Computed values

When La3Ni4Zn7 in C2/m is calculated with r2SCAN, the n(Zn 3d) per atom summed over filled states is 10 and the occupied Zn 3d band centre relative to E_F is -7.38 eV.
When Dy3 Ga8 Rh3 in Immm is calculated with r2SCAN, the n(Ga 4p) per atom summed over filled states is 2.2 and the occupied Ga 4p band centre relative to E_F is -3.32 eV.
When C1 N1 S1 Zr3 in P-3m1 is calculated with r2SCAN, the n(Zr 4d) per atom summed over filled states is 2.7, the occupied Zr 4d band centre relative to E_F is -3.62 eV, the n(C 2p) per atom summed over filled states is 3.3, the occupied C 2p band centre relative to E_F is -3.45 eV, the n(N 2p) per atom summed over filled states is 4.1 and the occupied N 2p band centre relative to E_F is -5.16 eV.
When Sc7Bi in Fm-3m is calculated with r2SCAN, the n(Sc 3d) per atom summed over filled states is 1.9, the occupied Sc 3d band centre relative to E_F is -0.93 eV, the n(Bi 6s) per atom summed over filled states is 1.7, the occupied Bi 6s band centre relative to E_F is -11.54 eV, the n(Bi 6p) per atom summed over filled states is 3.9 and the occupied Bi 6p band centre relative to E_F is -3.37 eV.
We ran r2SCAN on In2 O7 Rh2 in Fd-3m and found that its n(In 5s) per atom summed over filled states is 0.6, its occupied In 5s band centre relative to E_F is -5.58 eV, its n(In 5p) per atom summed over filled states is 0.7, its occupied In 5p band centre relative to E_F is -4.35 eV, its n(Rh 4d) per atom summed over filled states is 6.9 and its occupied Rh 4d band centre relative to E_F is -3.21 eV.
When In2GaBr3 in Immm is calculated with r2SCAN+rVV10, the n(Br 4p) per atom summed over filled states is 5.3 and the barycentre of the filled part of the Br 4p band referenced to the valence band edge E_v is -3.32 eV.
We ran r2SCAN on Cu2 Fe7 Y3 in R-3m and found that its n(Y 4d) per atom summed over filled states is 2.4, its occupied Y 4d band centre relative to E_F is -2.07 eV, its n(Fe 3d) per atom summed over filled states is 6.7, its occupied Fe 3d band centre relative to E_F is -2.37 eV, its n(Cu 3d) per atom summed over filled states is 9.7 and its occupied Cu 3d band centre relative to E_F is -3.42 eV.
When Au3 Ba1 Ga4 in P4/mmm is calculated with r2SCAN, the n(Ga 4p) per atom summed over filled states is 2.2 and the occupied Ga 4p band centre relative to E_F is -3.60 eV.
When LiInSn2Cl6 in R3 is calculated with r2SCAN+rVV10, the n(Cl 3p) per atom summed over filled states is 5.5 and the barycentre of the filled part of the Cl 3p band referenced to the valence band edge E_v is -3.05 eV.
When Au1 Ca4 Sn3 in Pmm2 is calculated with r2SCAN, the n(Au 5d) per atom summed over filled states is 9.8, the occupied Au 5d band centre relative to E_F is -4.51 eV, the n(Sn 5s) per atom summed over filled states is 1.6, the occupied Sn 5s band centre relative to E_F is -7.30 eV, the n(Sn 5p) per atom summed over filled states is 3.7 and the occupied Sn 5p band centre relative to E_F is -2.07 eV.
We ran r2SCAN+rVV10 on Ag1 Ga1 Se4 Si1 in I-4 and found that its n(Ag 4d) per atom summed over filled states is 9.8, its barycentre of the filled part of the Ag 4d band referenced to the valence band edge E_v is -3.06 eV, its n(Ga 4s) per atom summed over filled states is 1.0, its barycentre of the filled part of the Ga 4s band referenced to the valence band edge E_v is -7.30 eV, its n(Ga 4p) per atom summed over filled states is 1.7 and its n(Si 3p) per atom summed over filled states is 2.3.
When Ga1 Mg5 Pd4 in P4/mmm is calculated with r2SCAN, the n(Pd 4d) per atom summed over filled states is 9.7, the occupied Pd 4d band centre relative to E_F is -3.25 eV, the n(Ga 4s) per atom summed over filled states is 1.6, the occupied Ga 4s band centre relative to E_F is -6.04 eV, the n(Ga 4p) per atom summed over filled states is 2.8 and the occupied Ga 4p band centre relative to E_F is -3.03 eV.
When CsCdVBr6 in C2 is calculated with r2SCAN+U+rVV10, the n(Cs 5p) per atom summed over filled states is 6.0, the barycentre of the filled part of the Cs 5p band referenced to the valence band edge E_v is -6.93 eV, the n(Cd 4d) per atom summed over filled states is 10, the barycentre of the filled part of the Cd 4d band referenced to the valence band edge E_v is -7.17 eV, the n(V 3d) per atom summed over filled states is 3.4 and the barycentre of the filled part of the V 3d band referenced to the valence band edge E_v is -1.52 eV.
We ran r2SCAN+U on Ba1 La1 Mn1 O6 Sn1 in Cm and found that its n(O 2p) per atom summed over filled states is 5.1 and its barycentre of the filled part of the O 2p band referenced to the valence band edge E_v is -3.01 eV.
We ran r2SCAN on H6 K2 Na1 Rh1 in P-3m1 and found that its n(K 3p) per atom summed over filled states is 6.0, its barycentre of the filled part of the K 3p band referenced to the valence band edge E_v is -12.70 eV, its n(Rh 4d) per atom summed over filled states is 8.4, its barycentre of the filled part of the Rh 4d band referenced to the valence band edge E_v is -0.87 eV, its n(H 1s) per atom summed over filled states is 1.3 and its barycentre of the filled part of the H 1s band referenced to the valence band edge E_v is -1.75 eV.
When K3Tl2NpS6 in C2/m is calculated with r2SCAN+rVV10, the n(K 3p) per atom summed over filled states is 6.0, the occupied K 3p band centre relative to E_F is -13.99 eV, the n(Tl 6s) per atom summed over filled states is 1.4, the occupied Tl 6s band centre relative to E_F is -5.74 eV, the n(Tl 6p) per atom summed over filled states is 1.3 and the n(Np 6d) per atom summed over filled states is 2.3.